Computed values

amorphous SiO2 capped with amorphous HfO2, Si atom (bonded to 1 H at 1.49 Å and 3 O at 1.60 to 1.63 Å; bonded to the added H; 1.3 Å into the amorphous SiO2 from the interface) at an O vacancy with added H (charge +1; at the interface) in a stack by PBEsol ΔSCF on HSE06 geometries (remark: atoms' shifts narrowly missed their lab check; one small model of the interface; the frozen core made Si's shifts 12% too large in test molecules) => core-level Si 2p binding-energy shift (relative to the same atom without the defect) 0.61 eV, initial-state part of the Si 2p shift (relative to the same atom without the defect) 0.69 eV, final-state (screening) part of the Si 2p shift (relative to the same atom without the defect) -0.08 eV